tetragonal YbRhIn5 (P4/mmm, #123) was studied in r²SCAN, where its hyperbolic bandwidth equals 0.00 eV and its average interband ε₂ between 800 and 2500 nm equals 38.
Within r²SCAN, SrPdAuGa2 (P4/nmm) is found to have a hyperbolic bandwidth of 0.00 eV and an average interband ε₂ between 800 and 2500 nm of 42.
tetragonal TaNi3Zn2 (P4/mmm, #123) was studied in r²SCAN, where its hyperbolic bandwidth equals 0.00 eV and its average interband ε₂ between 800 and 2500 nm equals 39.
Zr4Ni3Rh (Pmm2) was studied in r²SCAN, where its hyperbolic bandwidth equals 0.00 eV and its average interband ε₂ between 800 and 2500 nm equals 45.
Within r²SCAN, orthorhombic Ni2PdAs (Cmcm, #63) is found to have a hyperbolic bandwidth of 0.00 eV and an average interband ε₂ between 800 and 2500 nm of 37.
Within r²SCAN, Y2CoRu3 (R-3m) is found to have a hyperbolic bandwidth of 0.00 eV and an average interband ε₂ between 800 and 2500 nm of 57.
tetragonal Hf9InAl2 (P4/mmm, #123) was studied in r²SCAN, where its hyperbolic bandwidth equals 0.00 eV and its average interband ε₂ between 800 and 2500 nm equals 49.
Sr2Rh3Ga (R-3m) was studied in r²SCAN, where its hyperbolic bandwidth equals 0.00 eV and its average interband ε₂ between 800 and 2500 nm equals 35.
monoclinic Sc3HfZr (C2/m, #12) was studied in r²SCAN, where its hyperbolic bandwidth equals 0.00 eV and its average interband ε₂ between 800 and 2500 nm equals 35.
Within r²SCAN, rhombohedral Mg3Ag2Zn7 (R-3m, #166) is found to have a hyperbolic bandwidth of 0.00 eV and an average interband ε₂ between 800 and 2500 nm of 73.
tetragonal Fr4Pa3O10 (I4/mmm, #139) was studied in r²SCAN, where its hyperbolic bandwidth equals 0.00 eV and its average interband ε₂ between 800 and 2500 nm equals 0.98.
Within r²SCAN, monoclinic MnNi3 (C2/m, #12) is found to have a hyperbolic bandwidth of 0.00 eV and an average interband ε₂ between 800 and 2500 nm of 31.
Within r²SCAN, tetragonal PdCuIn4 (P4/mmm, #123) is found to have a hyperbolic bandwidth of 0.00 eV and an average interband ε₂ between 800 and 2500 nm of 35.
orthorhombic Ba2ZnN (Pnma, #62) was studied in r2SCAN+rVV10, where its hyperbolic bandwidth equals 0.00 eV and its average interband ε₂ between 800 and 2500 nm equals 11.
orthorhombic Ba5Se4Br (Immm, #71) was studied in r2SCAN+rVV10, where its hyperbolic bandwidth equals 0.00 eV and its average interband ε₂ between 800 and 2500 nm equals 0.16.
monoclinic Pt2Cu3Ga (C2/c, #15) was studied in r²SCAN, where its hyperbolic bandwidth equals 0.00 eV and its average interband ε₂ between 800 and 2500 nm equals 23.